When the CoFe6Si (101) surface (No. 123) (outermost layer 2 Fe, subsurface 2 Fe and CoSi) is calculated with r²SCAN, the WF is 3.7 eV.

When the KMnF4·H2O (101) surface (No. 15) (outermost layer K, subsurface FH, from the bulk band edges) is calculated with r2SCAN+U, the electron affinity χ is 4.1 eV.

When the PtMgSr3O6 (01-12) surface (No. 167) (outermost layer O, subsurface Sr, from the bulk band edges) is calculated with r²SCAN, the electron affinity χ is 1.6 eV.

When the WSnCu6Se8 (100) surface (No. 216) (outermost layer a half-occupied layer of Cu2Sn, subsurface 4 Se, from the bulk band edges) is calculated with r²SCAN, the VBM depth below vacuum is 5.1 eV.

When a missing boron atom in Mg2BO3F (No. 62) is calculated with HSE, the trap level E_t − E_v (2+/+) is 0.06 eV, the trap depth E_c − E_t (2+/+) is 6.48 eV, the trap level E_t − E_v (+/-) is 2.62 eV, the trap depth E_c − E_t (+/-) is 3.92 eV, the trap level E_t − E_v (-/2-) is 3.45 eV and the trap depth E_c − E_t (-/2-) is 3.09 eV.

We ran r2SCAN+rVV10 on the (001) surface of NbIrS4 (Pmn21) (ending in 2 S over 2 S and Nb2Ir2, from the bulk band edges) and found that its VBM depth below vacuum is 5.9 eV.

When a cobalt atom occupying a gallium lattice site in Ga2BaGe2O8 (No. 14) (site 4e at 0.43 0.08 0.73) is calculated with r2SCAN with HSE06 band edges (remark: further charges may be stable), the 300 K emission peak width (FWHM) for capture of a CBM electron by the +1 charge state is 0.65 eV.

When the CuTi5Sb3 (10-11) surface (No. 193) (outermost layer a half-occupied layer of Ti2Cu, subsurface Sb) is calculated with r²SCAN, the WF is 4.0 eV.